Simulation summary

* Mg2SnBi4 [R3m]: r²SCAN formation energy -0.06 eV/atom
* Ag4AsTe4I [I-4], no spin: r²SCAN formation energy -0.08 eV/atom
* LaIr2Sn2 [P4/nmm]: r²SCAN formation energy -0.68 eV/atom
* SiP2S6 [R3]: r2SCAN+rVV10 formation energy -0.35 eV/atom
* AlP [P6_3mc]: r2SCAN+rVV10 formation energy -0.73 eV/atom; vs experiment: AlP (zincblende, F-43m): formation enthalpy = -164.4 kJ/mol (298.15 K)
* W2Tc5Ge2 [I4mm]: r²SCAN formation energy -0.04 eV/atom
* ZrAuAl [F-43m]: r²SCAN formation energy -0.66 eV/atom
* SnSb2 [P4/mmm]: r2SCAN+rVV10 formation energy 0.05 eV/atom
* TlBi [Pm-3m]: r2SCAN+rVV10 formation energy 0.10 eV/atom
* K5Na2Sr2Te3 [P-3m1]: r2SCAN+rVV10 formation energy -0.89 eV/atom
* ScGeSe [P4/nmm]: GGA-PBEsol formation energy -1.14 eV/atom
* TlMg2SbO6 [R-3]: r2SCAN+rVV10 formation energy -2.00 eV/atom
* Cs3KHf2O6 [P2_1/m]: r²SCAN formation energy -2.69 eV/atom
* Pb2Bi2Ti4O13 [Imm2]: r2SCANh formation energy -2.43 eV/atom
* Ti3SnN [Cmcm]: r²SCAN formation energy -1.08 eV/atom
* Y2Pt3Al5 [Cmc2_1]: r²SCAN formation energy -1.09 eV/atom
* Mg2NiIrO6 [P2_1/c]: r²SCAN formation energy -1.70 eV/atom
* Na8Pd4TeS7 [Cm]: rev-vdW-DF2 formation energy -0.84 eV/atom
* chrisstanleyite (Ag2Pd3Se4): HSE formation energy -0.39 eV/atom
* V3B4 [Immm]: r²SCAN formation energy -0.88 eV/atom; vs experiment: formation enthalpy = -486.6 kJ/mol (298 K)
* Ba2PdO3 [Immm]: r²SCAN formation energy -2.20 eV/atom
* CaBeSi [P6_3/mmc]: r²SCAN formation energy -0.40 eV/atom
* AgGaGeSiP4 [I-4]: r2SCAN+rVV10 formation energy -0.20 eV/atom
* Ta3VMo2Si12 [C222]: r²SCAN formation energy -0.43 eV/atom